Computed values

[HSE06 hybrid DFT] CuAu-I ordered GaInAs2 [#115], Fe_Ga center, alloy with ordered site occupancies, energetically preferred defect structure taken separately for each charge (remark: not checked against measurements): V_rel (q = 0) = -0.9 Å3, strain derivative of the formation energy in charge state 0 under tensile biaxial strain in the (001) plane = -7 meV/%, formation-energy slope versus tensile strain under uniaxial stress along [100] of the tetragonal cell, q = 0 = -3 meV/%
[HSE06 hybrid DFT] bixbyite In2O3, nearest-neighbor N_O–Mg_In pair, ground-state structure at each charge state q (remark: not checked against measurements): defect relaxation volume in charge state +2 at EF = E_VBM = 4.7 Å3, trace of the relaxation volume tensor for q = +2, EF at the CBM = 16.6 Å3
[DD-r2SCAN] zinc-blende GaAs [F-43m], Ga on As's site, in its lowest form at each charge: defect relaxation volume in charge state -2 at EF = E_VBM = 6.1 Å3, trace of the relaxation volume tensor for q = -2, EF at the CBM = -30.4 Å3, sensitivity of the defect formation energy to biaxial tensile strain in the (001) plane, charge state -2, electron chemical potential at the VBM = -33 meV/%, slope of defect formation energy vs. tensile strain, uniaxial stress along [110], charge -2, Fermi level at the valence band edge = -16 meV/%
[HSE06 hybrid DFT] wurtzite AlN [P63mc], Ge on Al's site next to Zn on Al's site, in its lowest form at each charge (remark: the pair may not be bound; not checked against measurements): defect relaxation volume in charge state -2 at EF = E_VBM = 13.7 Å3, trace of the relaxation volume tensor for q = -2, EF at the CBM = -0.3 Å3, sensitivity of the defect formation energy to biaxial tensile strain in the (001) plane, charge state -2, electron chemical potential at the VBM = -342 meV/%, lowest slope of formation energy vs. tensile strain among defect orientations, uniaxial stress along [100], charge -2, Fermi level at the valence band maximum = -126 meV/%, formation energy change per unit tensile strain under [100] uniaxial stress, highest value over orientations, q = -2, EF at the valence band maximum = -116 meV/%
[r2SCAN meta-GGA] wurtzite GaN [P63mc], Mn on Ga's site next to a vacancy of N, in its lowest form at each charge (remark: not checked against measurements): defect relaxation volume in charge state -1 at EF = E_VBM = -2.8 Å3, trace of the relaxation volume tensor for q = -1, EF at the CBM = -8.5 Å3, sensitivity of the defect formation energy to biaxial tensile strain in the (001) plane, charge state -1, electron chemical potential at the VBM = 104 meV/%, lowest slope of formation energy vs. tensile strain among defect orientations, uniaxial stress along [100], charge -1, Fermi level at the valence band maximum = -16 meV/%, formation energy change per unit tensile strain under [100] uniaxial stress, highest value over orientations, q = -1, EF at the valence band maximum = 60 meV/%
[r2SCAN (VASP)] SiC [#186], substitutional O on the Si site at the (6,2) double Shockley stacking fault on the (0001) plane, 4H, Zhdanov sequence towards the Si face, q = 0: defect relaxation volume away from the fault, in the bulk-like region = -0.1 Å3
[r2SCAN meta-GGA] monoclinic ZrO2 [P21/c], F on O's site next to Mg on Zr's site, in its lowest form at each charge (remark: not checked against measurements): defect relaxation volume in charge state -1 at EF = E_VBM = 0.9 Å3, trace of the relaxation volume tensor for q = -1, EF at the CBM = 0.8 Å3, sensitivity of the defect formation energy to biaxial tensile strain in the (001) plane, charge state -1, electron chemical potential at the VBM = 14 meV/%, slope of defect formation energy vs. tensile strain, uniaxial stress along [100], charge -1, Fermi level at the valence band edge = -47 meV/%
[DD-r2SCAN] alpha-quartz SiO2 [#154], nearest-neighbor Na_i–Ga_Si pair, ground-state structure at each charge state q (remark: not checked against measurements): V_rel (q = 0) = 26.6 Å3, strain derivative of the formation energy in charge state 0 under tensile biaxial strain in the (001) plane = -140 meV/%, strain derivative of the defect formation energy for uniaxial stress along [100] (tensile strain positive), charge state 0, minimum over defect orientations = -92 meV/%, strain derivative of the defect formation energy for uniaxial stress along [100] (tensile strain positive), charge state 0, maximum over defect orientations = -42 meV/%
[DD-r2SCAN] Cu2O [#224], nearest-neighbor Zn_Cu–Na_Cu pair, ground-state structure at each charge state q (remark: not checked against measurements): defect relaxation volume in charge state -1 at EF = E_VBM = 4.0 Å3, trace of the relaxation volume tensor for q = -1, EF at the CBM = 0.7 Å3, (dE_f/dε_∥)_min over orientations, (001) biaxial strain, tension positive, q = -1, EF = E_VBM = -16 meV/%, (dE_f/dε_∥)_max over orientations, (001) biaxial strain, tension positive, q = -1, EF = E_VBM = -3 meV/%, lowest slope of formation energy vs. tensile strain among defect orientations, uniaxial stress along [110], charge -1, Fermi level at the valence band maximum = -14 meV/%, formation energy change per unit tensile strain under [110] uniaxial stress, highest value over orientations, q = -1, EF at the valence band maximum = 5 meV/%
[HSE06 hybrid DFT] 3C-GaP, nearest-neighbor Si_Ga–Mg_Ga pair, ground-state structure at each charge state q (remark: not checked against measurements): V_rel (q = 0) = 2.6 Å3, (dE_f/dε_∥)_min over orientations, (001) biaxial strain, tension positive, q = 0 = -25 meV/%, largest (most positive or least negative) strain derivative of the formation energy among defect orientations, (001) biaxial tension, q = 0 = -12 meV/%, strain derivative of the defect formation energy for uniaxial stress along [110] (tensile strain positive), charge state 0, minimum over defect orientations = -15 meV/%, strain derivative of the defect formation energy for uniaxial stress along [110] (tensile strain positive), charge state 0, maximum over defect orientations = -5 meV/%
[r2SCAN meta-GGA] alpha-Ge, nearest-neighbor Sb_Ge–P_Ge pair, ground-state structure at each charge state q (remark: the pair may not be bound): defect relaxation volume in charge state +2 at EF = E_VBM = 11.8 Å3, trace of the relaxation volume tensor for q = +2, EF at the CBM = 26.7 Å3, sensitivity of the defect formation energy to biaxial tensile strain in the (001) plane, charge state +2, electron chemical potential at the VBM = -69 meV/%, slope of defect formation energy vs. tensile strain, uniaxial stress along [110], charge +2, Fermi level at the valence band edge = -34 meV/%
[r2SCAN meta-GGA] ZrSi2 [Cmcm], S migration by the interstitial mechanism, at rest S takes a site of Si and pushes that atom out, at the highest saddle for diffusion within the (010) plane, S next to 4 Si and 3 Zr, host Si displaced off the lattice sites (remark: rough, from a coarse k-mesh): V_rel = 21.2 Å3
[r2SCAN meta-GGA] β-Ga2O3 [C2/m], In on Ga's site next to interstitial Ga, in its lowest form at each charge (remark: not checked against measurements): defect relaxation volume in charge state +1 at EF = E_VBM = 28.9 Å3, trace of the relaxation volume tensor for q = +1, EF at the CBM = 36.1 Å3, sensitivity of the defect formation energy to biaxial tensile strain in the (001) plane, charge state +1, electron chemical potential at the VBM = -389 meV/%, slope of defect formation energy vs. tensile strain, uniaxial stress along [100], charge +1, Fermi level at the valence band edge = -123 meV/%
[DD-r2SCAN] wurtzite ZnO, nearest-neighbor N_O–Al_Zn pair, ground-state structure at each charge state q (remark: the pair may not be bound; not checked against measurements): defect relaxation volume in charge state +1 at EF = E_VBM = -0.3 Å3, trace of the relaxation volume tensor for q = +1, EF at the CBM = 2.2 Å3, sensitivity of the defect formation energy to biaxial tensile strain in the (001) plane, charge state +1, electron chemical potential at the VBM = -53 meV/%, slope of defect formation energy vs. tensile strain, uniaxial stress along [100], charge +1, Fermi level at the valence band edge = -15 meV/%
[HSE06 hybrid DFT] zinc-blende BN, nearest-neighbor Mg_B–C_N pair, ground-state structure at each charge state q (remark: not checked against measurements): defect relaxation volume in charge state +1 at EF = E_VBM = 11.7 Å3, trace of the relaxation volume tensor for q = +1, EF at the CBM = 12.2 Å3, (dE_f/dε_∥)_min over orientations, (001) biaxial strain, tension positive, q = +1, EF = E_VBM = -558 meV/%, (dE_f/dε_∥)_max over orientations, (001) biaxial strain, tension positive, q = +1, EF = E_VBM = -296 meV/%, lowest slope of formation energy vs. tensile strain among defect orientations, uniaxial stress along [110], charge +1, Fermi level at the valence band maximum = -328 meV/%, formation energy change per unit tensile strain under [110] uniaxial stress, highest value over orientations, q = +1, EF at the valence band maximum = -96 meV/%
[r2SCAN meta-GGA] V2AlC [P63/mmc], N trapped at a vacancy of V, N next to 3 Al and 2 V (remark: rough, from a coarse k-mesh): V_rel = 2.6 Å3
[HSE06 hybrid DFT] cubic Sc2O3, nearest-neighbor N_O–F_O pair, ground-state structure at each charge state q (remark: not checked against measurements): defect relaxation volume in charge state -1 at EF = E_VBM = 6.9 Å3, trace of the relaxation volume tensor for q = -1, EF at the CBM = 5.6 Å3
[r2SCAN meta-GGA] Ni2Si [#62], chlorine interstitial migration, highest saddle point for 3D diffusion, Cl coordinated by 5 Ni and 2 Si, host Ni displaced from lattice sites (remark: rough, from a coarse k-mesh): V_rel = 25.5 Å3
[DD-r2SCAN] periclase (MgO), nearest-neighbor Sc_Mg–B_Mg pair, ground-state structure at each charge state q (remark: not checked against measurements): defect relaxation volume in charge state +2 at EF = E_VBM = 7.8 Å3, trace of the relaxation volume tensor for q = +2, EF at the CBM = 28.5 Å3, (dE_f/dε_∥)_min over orientations, (001) biaxial strain, tension positive, q = +2, EF = E_VBM = -128 meV/%, (dE_f/dε_∥)_max over orientations, (001) biaxial strain, tension positive, q = +2, EF = E_VBM = -113 meV/%, lowest slope of formation energy vs. tensile strain among defect orientations, uniaxial stress along [110], charge +2, Fermi level at the valence band maximum = -84 meV/%, formation energy change per unit tensile strain under [110] uniaxial stress, highest value over orientations, q = +2, EF at the valence band maximum = -35 meV/%
[HSE06 hybrid DFT] monoclinic HfO2, nearest-neighbor v_O–Sr_Hf pair, ground-state structure at each charge state q (remark: not checked against measurements): defect relaxation volume in charge state -2 at EF = E_VBM = 10.2 Å3, trace of the relaxation volume tensor for q = -2, EF at the CBM = 10.1 Å3, sensitivity of the defect formation energy to biaxial tensile strain in the (001) plane, charge state -2, electron chemical potential at the VBM = -265 meV/%, slope of defect formation energy vs. tensile strain, uniaxial stress along [100], charge -2, Fermi level at the valence band edge = -125 meV/%
[r2SCAN meta-GGA] theta-Al2O3, N_i center, at the global minimum of its migration energy profile (remark: a rival form or path lies close; not checked against measurements): defect relaxation volume in charge state -3 at EF = E_VBM = 16.4 Å3, trace of the relaxation volume tensor for q = -3, EF at the CBM = -5.2 Å3
[DD-r2SCAN] β-Si3N4 [#176], nearest-neighbor O_N–Hf_Si pair, ground-state structure at each charge state q (remark: not checked against measurements): defect relaxation volume in charge state +1 at EF = E_VBM = 10.2 Å3, trace of the relaxation volume tensor for q = +1, EF at the CBM = 12.4 Å3, sensitivity of the defect formation energy to biaxial tensile strain in the (001) plane, charge state +1, electron chemical potential at the VBM = -244 meV/%, lowest slope of formation energy vs. tensile strain among defect orientations, uniaxial stress along [100], charge +1, Fermi level at the valence band maximum = -156 meV/%, formation energy change per unit tensile strain under [100] uniaxial stress, highest value over orientations, q = +1, EF at the valence band maximum = -3 meV/%
[DD-r2SCAN] ZnTe [#216], Cl_Te center, ground-state structure at each charge state q (remark: not checked against measurements): defect relaxation volume in charge state +1 at EF = E_VBM = 2.0 Å3, trace of the relaxation volume tensor for q = +1, EF at the CBM = 18.8 Å3, sensitivity of the defect formation energy to biaxial tensile strain in the (001) plane, charge state +1, electron chemical potential at the VBM = -6 meV/%, lowest slope of formation energy vs. tensile strain among defect orientations, uniaxial stress along [110], charge +1, Fermi level at the valence band maximum = -12 meV/%, formation energy change per unit tensile strain under [110] uniaxial stress, highest value over orientations, q = +1, EF at the valence band maximum = 6 meV/%
[DD-r2SCAN] ZrHfO4 [#7], nearest-neighbor Sc_Hf–N_O pair, alloy with ordered site occupancies, energetically preferred defect structure taken separately for each charge (remark: not checked against measurements): defect relaxation volume in charge state +2 at EF = E_VBM = 3.7 Å3, trace of the relaxation volume tensor for q = +2, EF at the CBM = 8.0 Å3, sensitivity of the defect formation energy to biaxial tensile strain in the (001) plane, charge state +2, electron chemical potential at the VBM = -77 meV/%, slope of defect formation energy vs. tensile strain, uniaxial stress along [100], charge +2, Fermi level at the valence band edge = -2 meV/%